Calculated properties

Crystal, Symmetry, Functional, Result
tetragonal NbW5Mo4, "P4/mmm, No. 123", r²SCAN, colour parameter L* 80; color coordinate a* 1; b* value 2; C*_ab 2
tetragonal La2Rh3InGe4, "P-4m2, No. 115", r²SCAN, 5d orbital population per La atom (occupied states) 2.1; DOS-weighted average of E − E_F over occupied La 5d states -2.49 eV; 4f orbital population per La atom (occupied states) 0.2; DOS-weighted average of E − E_F over occupied La 4f states -1.71 eV; 4d orbital population per Rh atom (occupied states) 8.4; DOS-weighted average of E − E_F over occupied Rh 4d states -2.45 eV
rhombohedral Ca4TiTa3N8, "R-3m, No. 166", r²SCAN, DOS at E_F 0.29 per eV per atom
Cu(NO3)2·6H2O, P-1, r2SCAN+U+rVV10, V_zz at the Cu nucleus -23.9 ×10²¹ V/m²; η of the EFG at Cu 0.17; absolute value of the nuclear quadrupole coupling constant of copper 127 MHz; highest ν_NQR(Cu) 63.8 MHz